formula & symmetry & system & theory & remark & result \\
\hline
Mg₂RuH₆ & No. 225 & +2% uniaxial deformation along [111], cell otherwise fixed & HSE06 & - & mean distance to the nearest neighbour 1.816 Å; shortest distance from Ru to its first shell of neighbours 1.671 Å; longest distance from Ru to its first shell of neighbours 1.671 Å \\
Ba₃Bi₂N₇ & No. 139 & at the lattice parameters of Ba₃Bi₂O₇ & r²SCAN & - & mean distance to the nearest neighbour 2.320 Å; mean distance from the N site to its first shell of neighbours 2.184 Å \\
Na₂SrSe₂ & No. 164 & under biaxial strain of +2% in the (112̄0) plane, other dimensions fixed & HSE06 & - & mean distance to the nearest neighbour 2.956 Å; shortest distance from Se to its first shell of neighbours 2.891 Å; longest distance from Se to its first shell of neighbours 3.248 Å \\
LuF₃ & No. 194 & at the lattice parameters of NpF₃ & PBEsol & - & mean distance to the nearest neighbour 2.314 Å; mean distance from the Lu site to its 11 nearest neighbours 2.527 Å \\
PtCu3 & P4/nmm & +2.4% biaxial strain in the (001) plane, other dimensions held & r²SCAN & - & mean distance to the nearest neighbour 2.555 Å; shortest distance from Pt to its first shell of neighbours 2.647 Å; longest distance from Pt to its first shell of neighbours 2.855 Å \\
NaUO₄ & No. 166 & under biaxial strain of +3.6% in the (0001) plane, other dimensions fixed & r²SCAN & - & mean distance to the nearest neighbour 2.149 Å; shortest distance from O to its first shell of neighbours 1.840 Å; longest distance from O to its first shell of neighbours 2.386 Å \\
Ba₂VInAl₂S₈ & No. 111 & at the lattice parameters of Sr₂VInAl₂S₈ & HSE06 & - & mean distance to the nearest neighbour 2.403 Å; mean distance from the Ba site to its 8 nearest neighbours 3.168 Å \\
PbSnSe₂ & No. 38 & +2% uniaxial deformation along [010], cell otherwise fixed & r2SCAN+rVV10 & - & mean distance to the nearest neighbour 2.755 Å; shortest distance from Pb to its first shell of neighbours 2.848 Å; longest distance from Pb to its first shell of neighbours 3.081 Å \\
RbKMoCl₄Br₂ & No. 5 & +2.4% uniaxial deformation along [001], cell otherwise fixed & r²SCAN & - & mean distance to the nearest neighbour 2.676 Å; shortest distance from Rb to its first shell of neighbours 3.527 Å; longest distance from Rb to its first shell of neighbours 3.754 Å \\
InAsS₃Se & No. 1 & at the lattice parameters of InPS₃Se & HSE06 & - & mean distance to the nearest neighbour 2.240 Å; mean distance from the As site to its 4 nearest neighbours 2.201 Å \\
TaV₆ & No. 139 & at the lattice parameters of TaNb₆ & r²SCAN & - & mean distance to the nearest neighbour 2.836 Å; mean distance from the V site to its 8 nearest neighbours 2.845 Å \\
Lu₂Pb₂O₇ & No. 227 & at the lattice parameters of Lu₂Ru₂O₇ & r²SCAN & - & mean distance to the nearest neighbour 2.100 Å; mean distance from the Pb site to its 6 nearest neighbours 2.070 Å \\
La₆PAs₅ & No. 12 & [001], [010] shear strain component = +3% & r²SCAN & - & mean distance to the nearest neighbour 3.054 Å; shortest distance from La to its first shell of neighbours 3.032 Å; longest distance from La to its first shell of neighbours 3.137 Å \\
BaLaPSe & No. 160 & at the lattice parameters of SrLaPSe & HSE06 & - & mean distance to the nearest neighbour 3.015 Å; mean distance from the Ba site to its 6 nearest neighbours 3.191 Å \\
Al₂VCr₂N₅ & No. 160 & at the lattice parameters of Hf₂VCr₂N₅ & PBEsol & doubtful & mean distance to the nearest neighbour 2.091 Å; mean distance from the Al site to its 6 nearest neighbours 2.126 Å \\
SnS & No. 44 & under uniaxial strain of +2% in the [001] direction & rev-vdW-DF2 & doubtful: the cell may not be fully relaxed & mean distance to the nearest neighbour 2.891 Å; shortest distance from Sn to its first shell of neighbours 2.891 Å; longest distance from Sn to its first shell of neighbours 2.955 Å \\
Mn3Sn2Se2 & R-3m & on the lattice of Mn3Sn2S2 & PBEsol & - & mean distance to the nearest neighbour 2.405 Å; mean distance from the Se site to its 3 nearest neighbours 2.288 Å \\
Ta₂Re₂STe₇ & No. 156 & at the lattice parameters of V₂Re₂STe₇ & r2SCAN+rVV10 & - & mean distance to the nearest neighbour 2.685 Å; mean distance from the Ta site to its first shell of neighbours 2.682 Å \\
Sr₃Ag₂Zn₂Sb₄ & No. 164 & [11̄00], [0001] shear strain component = +4.5% & r²SCAN & - & mean distance to the nearest neighbour 2.918 Å; shortest distance from Sr to its first shell of neighbours 3.373 Å; longest distance from Sr to its first shell of neighbours 3.852 Å \\
Zr₃TiCo₄Ge₄ & No. 6 & +2.4% uniaxial deformation along [100], cell otherwise fixed & r²SCAN & - & mean distance to the nearest neighbour 2.485 Å; shortest distance from Zr to its first shell of neighbours 2.687 Å; longest distance from Zr to its first shell of neighbours 3.489 Å \\
CsPbInBr₅Cl & No. 1 & P = 1.5 GPa & PBEsol & - & mean distance to the nearest neighbour 2.729 Å \\
SnSe & - & two-dimensional structure, under an in-plane biaxial strain of +1.5% & PBEsol & - & mean distance to the nearest neighbour 2.683 Å; height between the outermost atoms 2.695 Å; shortest distance from Se to its first shell of neighbours 2.683 Å; longest distance from Se to its first shell of neighbours 3.169 Å \\
NbRu₂Al₃ & No. 123 & [001], [100] shear strain component = +2.25% & r²SCAN & - & mean distance to the nearest neighbour 2.576 Å; shortest distance from Al to its first shell of neighbours 2.507 Å; longest distance from Al to its first shell of neighbours 2.983 Å \\
CaTi₂O₄ & No. 63 & under biaxial strain of +1% in the (001) plane, other dimensions fixed & r²SCAN & - & mean distance to the nearest neighbour 2.056 Å; shortest distance from Ti to its first shell of neighbours 1.973 Å; longest distance from Ti to its first shell of neighbours 2.139 Å \\
MoCl₄ & No. 12 & - & r2SCAN+rVV10 & doubtful: the cells may be in different spin or electronic states, so their differences needn't come from the stated change & mean distance to the nearest neighbour 2.344 Å; mean distance from the Mo site to its 6 nearest neighbours 2.382 Å \\
Sc₂SeTe₂ & No. 166 & under biaxial strain of +2.4% in the (0001) plane, other dimensions fixed & r2SCAN+rVV10 & - & mean distance to the nearest neighbour 2.850 Å; shortest distance from Sc to its first shell of neighbours 2.836 Å; longest distance from Sc to its first shell of neighbours 2.904 Å \\
Sc₂Ru₃Co & No. 166 & +2% uniaxial deformation along [0001], cell otherwise fixed & PBEsol & - & mean distance to the nearest neighbour 2.681 Å; shortest distance from Sc to its first shell of neighbours 2.971 Å; longest distance from Sc to its first shell of neighbours 3.111 Å \\
CuMnO₂ & No. 2 & under biaxial strain of +2% in the (001) plane, other dimensions fixed & r²SCAN & - & mean distance to the nearest neighbour 1.865 Å; shortest distance from Mn to its first shell of neighbours 1.940 Å; longest distance from Mn to its first shell of neighbours 1.954 Å \\
Ni₅Co₂SiGe₃ & No. 156 & [11̄00], [112̄0] shear strain component = +1.8% & r²SCAN & - & mean distance to the nearest neighbour 2.319 Å; shortest distance from Co to its first shell of neighbours 2.253 Å; longest distance from Co to its first shell of neighbours 2.663 Å \\
NaHS & No. 11 & at the lattice parameters of NaHSe & PBEsol & - & mean distance to the nearest neighbour 1.821 Å; mean distance from the S site to its first shell of neighbours 1.363 Å \\
Co₂PtCu₄ & No. 44 & at the lattice parameters of Co₂PtNi₄ & PBEsol & - & mean distance to the nearest neighbour 2.456 Å; mean distance from the Cu site to its 12 nearest neighbours 2.501 Å \\
LaPdAuSn₂ & No. 129 & +1.5% uniaxial deformation along [110], cell otherwise fixed & r²SCAN & - & mean distance to the nearest neighbour 2.831 Å; shortest distance from Pd to its first shell of neighbours 2.599 Å; longest distance from Pd to its first shell of neighbours 2.686 Å \\